Calculated properties

Compound	Space group	Case	Theory	Remark	Work function Φ [eV]	experiment
Cu	Fm-3m	(132) surface, unreconstructed, vicinal to (111)	LDA on rescaled PBEsol geometries	not checked against measurements	4.79	Cu (fcc, Fm-3m): work function 4.65 eV (polycrystal, photoelectric)
Ru(0001) with 1/4 ML of substitutional Al in the topmost layer	-	-	r²SCAN+rVV10	the slab's magnetism may be an artefact; the added element's arrangement is assumed	4.96	-